Simulation summary

rev-vdW-DF2 gives the reaction MoCp2* → Mo(cyclo[CCHCHCHCH])(Cp)* + H* on Mo/N-terminated β-Mo2N(001) (remark: this method puts whole depositions too far uphill) an energy change of the surface reaction, each species adsorbed on its own of -0.54 eV. DFT-PBEsol gives the band of the bend of GeH bonded to three Si (2 modes per cell) at the reacting site before the step Cl* + H* → HCl(g) (at neighbouring atoms of two dimers in one row (Si-Cl and Ge-H)) on otherwise bare Si(001)-2×1 (2.4 nm² cell) (remark: not checked against measurements) an out-of-plane IR intensity per cell of 0.1 km/mol. DFT-HSE06 predicts that w-AlN:Ga with Ga at 83.3% of cation sites (stress-free, one quasi-random Ga40Al8N48 cell, single domain) (remark: not checked against measurements) has a C11 of 373 GPa, a C12 of 135 GPa, a C13 of 99 GPa, a C33 of 403 GPa and a C44 of 103 GPa. r²SCAN molecular dynamics predicts that the recoil ejection of SiF2 from the surface of α-quartz SiO2(0001) with 9.7 F per nm² (kick along the outward normal to the group SiF2 as a whole, which has 2 Si-O bonds to the surface and whose Si lies 1.29 Å below the highest atom, 1.44 nm² cell at 0 K, one trajectory after a recoil of 17.83 eV) (remark: may be off, as the trajectory didn't conserve energy well) has a mag. moment on the SiF2 (atomic spheres, 7.5 fs) of 0.00 μ_B, a mag. moment on the SiF2 (atomic spheres, 16.46 fs) of 0.00 μ_B, a mag. moment on the SiF2 (atomic spheres, 26.15 fs) of 0.00 μ_B, a mag. moment on the SiF2 (atomic spheres, 42.21 fs) of 0.00 μ_B, a mag. moment on the SiF2 (atomic spheres, 79.44 fs) of 0.00 μ_B and a mag. moment on the SiF2 (atomic spheres, 157.06 fs) of 0.00 μ_B.